Simulation summary

Compound  Symmetry  Functional  Absorption cross section per unit volume of a small sphere in water from 400 to 700 nm [μm²/μm³]  Absorption cross section per unit volume of a small sphere in water from 700 to 1350 nm [μm²/μm³]
Ca5Pt2Sb  I4/mcm, tetragonal  r²SCAN  19  12